DFT results

monoclinic Hf2Nb2C3 (hafnium niobium carbide) (No. 12), (001) surface plane, t_film = 5.3 Å by r²SCAN+SOC → work function 3.6 eV